DFT results

| formula | space group | method | net moment [μB per atom] |
|---|---|---|---|
| Nb3Si | Cmmm | r2SCAN meta-GGA | 0.00 |